DFT results

| Compound | Symmetry | Theory | Remark | Result |
|---|---|---|---|---|
| Ba2ScRuO6 | Fm-3m | HSEsol | not the ground state; without LO-TO splitting | highest zone-center phonon frequency 804 cm⁻¹ |
| MgWPt$_{2}$ | P4/mmm, tetragonal | DFT-PBEsol | doubtful | mean Fermi velocity 5.432 10⁵ m/s |